[r²SCAN + SOC] Ca3Ga2N4 [C2/c], holes: Seebeck coefficient S at T = 600 K and doping concentration 1e+18 cm⁻³ = 597 uV/K, Seebeck coefficient S at T = 600 K and doping concentration 1e+19 cm⁻³ = 400 uV/K, Seebeck coefficient S at T = 600 K and doping concentration 1e+20 cm⁻³ = 217 uV/K, Seebeck coefficient S at T = 600 K and doping concentration 1e+21 cm⁻³ = 104 uV/K
[HSE06 + SOC] Ca2TiO4 [Pnma], electrons: Seebeck coefficient S at T = 600 K and doping concentration 1e+18 cm⁻³ = -571 uV/K, Seebeck coefficient S at T = 600 K and doping concentration 1e+19 cm⁻³ = -374 uV/K, Seebeck coefficient S at T = 600 K and doping concentration 1e+20 cm⁻³ = -187 uV/K, Seebeck coefficient S at T = 600 K and doping concentration 1e+21 cm⁻³ = -56 uV/K
[r²SCAN + SOC] cesium guanidinate [No. 62], hole-type charge carriers: Seebeck coefficient S at T = 600 K and doping concentration 1e+18 cm⁻³ = 734 uV/K, Seebeck coefficient S at T = 600 K and doping concentration 1e+19 cm⁻³ = 536 uV/K, Seebeck coefficient S at T = 600 K and doping concentration 1e+20 cm⁻³ = 339 uV/K, Seebeck coefficient S at T = 600 K and doping concentration 1e+21 cm⁻³ = 149 uV/K
[r²SCAN + SOC] HfIr3B4 [No. 176], CB electrons (remark: The undoped crystal's own electrons and holes change the coefficient by 10 μV/K or more up to 10²¹ per cm³ at 300 K, up to 10²¹ at 600 K and up to 10²¹ at 900 K, and the second set's often at heavier doping and lower temperature too. Those values, of which some even have their sign reversed, hang on the overlap, and on giving electrons and holes the same relaxation time. r2SCAN can close a real gap. HSE06 gives these bands no gap): Seebeck coefficient S at T = 600 K and doping concentration 1e+18 cm⁻³ = 2 uV/K, Seebeck coefficient S at T = 600 K and doping concentration 1e+19 cm⁻³ = 2 uV/K, Seebeck coefficient S at T = 600 K and doping concentration 1e+20 cm⁻³ = 2 uV/K, Seebeck coefficient S at T = 600 K and doping concentration 1e+21 cm⁻³ = 11 uV/K